At the phonons alone in r2SCAN, at 300 K level, tetragonal PrRu₂Si₂ [I4/mmm] shows an electron MFP at room temperature from r²SCAN of 10.4 nm.

According to r2SCAN meta-GGA, NiRh3 [Pm-3m] has a bulk elastic modulus of 254 GPa.

At the r2SCAN meta-GGA level, Mn10B4AsP [I422] shows a max. atomic moment of 2.46 Bohr magnetons, a μ_0M_s of 1.53 T, an absolute spin polarisation at the Fermi level of 46 % and a magnetic energy difference ΔE = E_other − EFM (lowest-energy other order) of 26 meV per magnetic atom.

According to HSE06 hybrid DFT, NaFe2SbO4(SO4)2 [P-1] has a computed smallest direct band-gap energy Eg,dir of 3.79 eV and a computed band gap including spin-orbit coupling of 3.79 eV.

According to HSE06 hybrid DFT, Cu2GaAlTe4 [I-4] has a volume per atom of 27.7 A^3/atom.

According to r2SCAN meta-GGA, orthorhombic RuIrSn₆ [C222₁] has a ΔEf of -0.12 eV atom⁻¹.

At the r2SCAN+rVV10 level, ScZr2Te2 [I4/mmm] (remark: the magnetic order is undecided) shows a max. atomic moment of 0.16 Bohr magnetons, a μ_0M_s of 0.05 T, an absolute spin polarisation at the Fermi level of 32 % and a magnetic energy difference ΔE = E_other − EFM (lowest-energy other order) of 1.1 meV per magnetic atom.

At the r2SCAN+rVV10 level, monoclinic BaBi₂Ru₈O₂₄ [Cm] shows a max. atomic moment of 1.35 Bohr magnetons, a μ_0M_s of 0.00 T and a magnetic energy difference ΔE = E_other − EFM (lowest-energy other order) of -201 meV per magnetic atom.